First-principles data

Compound  Space group  Method  K0 [GPa]
Al4P2AsSb  Amm2  PET-OMAD-S (machine-learned potential)  69